## Ga2PSb(11-20) surface in P3m1, no. 156, 6.1 Å thin film
DFT-r2SCAN results
mean distance to the nearest neighbour: 2.442 Å
distance between the film's outermost nuclei: 4.883 Å
shortest distance between two atoms: 2.295 Å

## Ag3BiTe4 in C2/m, no. 12
DFT-PBEsol results
density of states within about 0.4 eV of the Fermi level: 0.421 states/eV per atom

## Pb6Sn2Se3Te5 in Amm2, no. 38, neutral Se antisite on the Pb site (Se_{Pb}) (next to 5 Se and 1 Te), 32-atom supercell, referenced to the pure elements
optB86b-vdW results
remark: doubtful: it includes the strain energy of another functional's geometry
formation energy: 2.32 eV

## Ni6In2BiSb in P-6m2, no. 187, neutral In vacancy defect (Vac_{In}), 30-atom supercell, referenced to the pure elements
r2SCAN+SOC results
remark: doubtful
formation energy: 2.82 eV

## FeOBr in P2/c, no. 13, neutral Br vacancy defect (Vac_{Br}), 24 atoms per supercell
SOGGA results
remark: doubtful
net spin moment of the cell: 0.009 μB
largest spin moment on one atom: 3.616 μB

## Al3B2As5 in Imm2
GAM results
calculated band gap: 0.92 eV

## Hf5SSe9 in P3m1, no. 156, neutral Se antisite on the S site (Se_{S}), 60 atoms per supercell
TM results
calculated widest gap near the Fermi level: 0.550 eV
calculated gap between filled and empty levels: 0.550 eV

## YAlO3 in Pnma, (001) surface, 7.7 Å film
HSE12 results
calculated band gap: 5.43 eV

## Si3Ge5 in Amm2, no. 38
mBJ results
calculated band gap: 0.44 eV

## B4AsP3 in P-43m, no. 215
LAK results
onset of strong absorption (10 per μm): 3.813 eV
reflectance at 589 nm: 25.47 %
refractive index at 589 nm: 3.038
extinction coefficient at 589 nm: 0.009
refractive index at 193 nm: 4.892
extinction coefficient at 193 nm: 3.695

## PdZn7 in Fm-3m, no. 225, Li dopant on a Pd site (Li_{Pd}), on 1 of 4 sublattice sites
DFT (LDA) results
remark: doubtful: it includes the strain energy of another functional's geometry
substitution energy: 1.06 eV

## MgGa in P-6m2, (11-20) surface, 4.7 Å film
vdW-DF2 results
density of states within about 0.2 eV of the Fermi level: 0.381 states/eV per atom